tetragonal Ga2Se2Te [I41md, tetragonal] ((100)-plane biaxial strain: +1%, cell clamped out of plane) was studied in MS2, where its directionally averaged hole effective mass (harmonic mean) equals 0.508 m₀, its strain-induced change in total energy equals 0.879 meV atom⁻¹ and its mean in-plane stress (negative in compression) equals 0.579 GPa.
Within r2SCAN meta-GGA, monoclinic Mg2Cd3ZnO6 [P2/m, monoclinic] (uniaxially strained by -0.5% along [010]) (remark: doubtful) is found to have a directionally averaged hole effective mass (harmonic mean) of 0.795 m₀.
RbAlSbH [P63mc] was studied in r2SCAN meta-GGA, where its directionally averaged hole effective mass (harmonic mean) equals 0.279 m₀, its G_H equals 18.97 GPa, its Young's modulus (Voigt–Reuss–Hill average) equals 46.65 GPa, its elastic tensor component C11 equals 65.24 GPa and its elastic tensor component C12 equals 23.65 GPa.
triclinic C4H5BrClN3 [P-1, triclinic] was studied in r2SCAN+rVV10 (remark: doubtful), where its directionally averaged hole effective mass (harmonic mean) equals 1.560 m₀.
monoclinic ZrTi3O8 [Pm, monoclinic] (uniaxially strained by -2.4% along [010]) was studied in SG4, where its directionally averaged hole effective mass (harmonic mean) equals 1.634 m₀, its strain-induced change in total energy equals 7.110 meV atom⁻¹ and its uniaxial normal stress (compression negative) equals -7.690 GPa.
Within optB88-vdW, SnBrI [Pnma] is found to have a directionally averaged hole effective mass (harmonic mean) of 0.576 m₀.
orthorhombic Tl2PdF3Br [Amm2, orthorhombic] was studied in WC, where its directionally averaged hole effective mass (harmonic mean) equals 0.867 m₀.
Within DFT-LDA, trigonal IrTeF [P3m1, trigonal] (remark: doubtful: it relaxed to a cell whose proportions differ from the given one's by over 8%) is found to have a directionally averaged hole effective mass (harmonic mean) of 0.245 m₀, a G_H of 28.30 GPa, a Young's modulus (Voigt–Reuss–Hill average) of 76.08 GPa, an elastic tensor component C11 of 186.0 GPa and an elastic tensor component C12 of 84.94 GPa.
Within DFT (PBEsol), orthorhombic KNa4Br5 [Immm, orthorhombic] is found to have a directionally averaged hole effective mass (harmonic mean) of 1.054 m₀, a G_H of 10.81 GPa, a Young's modulus (Voigt–Reuss–Hill average) of 27.42 GPa, a Hill-averaged Poisson ratio of 0.268 and a polycrystalline longitudinal sound velocity of 3.290 km/s.
Within DFT (PBEsol), triclinic Cd2As2O7 [P-1, triclinic] is found to have a directionally averaged hole effective mass (harmonic mean) of 1.734 m₀, a G_H of 30.64 GPa, a Young's modulus (Voigt–Reuss–Hill average) of 82.75 GPa, an optical transition energy (median) of 8.187 eV and a Hill-averaged Poisson ratio of 0.350.
Within r2SCAN meta-GGA, Al7P4Sb3 [R3] (-3% biaxial strain in the (11-20) plane, other dimensions held) is found to have a directionally averaged hole effective mass (harmonic mean) of 0.359 m₀, a strain-induced change in total energy of 25.55 meV atom⁻¹ and a mean in-plane stress (negative in compression) of -6.043 GPa.
orthorhombic Ag3PSe4 [Pmn21, orthorhombic] ((001)-plane biaxial strain: +3%) was studied in r2SCAN meta-GGA (remark: doubtful), where its directionally averaged hole effective mass (harmonic mean) equals 1.008 m₀.
Within GAM, FePSe [P21/c] (-1.5% uniaxial strain along [001]) is found to have a directionally averaged hole effective mass (harmonic mean) of 0.958 m₀.
trigonal YGeTaO6 [P312, trigonal] ((0001)-plane biaxial strain: -3%) was studied in HSE06 hybrid DFT (remark: doubtful), where its directionally averaged hole effective mass (harmonic mean) equals 1.872 m₀.
CaCdMo2O8 [I-4] (on the lattice of SrCaMo2O8) was studied in SCAN (remark: doubtful), where its directionally averaged hole effective mass (harmonic mean) equals 2.496 m₀.
H4PbAsCl3 [R3] was studied in DFT (PBEsol), where its directionally averaged hole effective mass (harmonic mean) equals 0.203 m₀.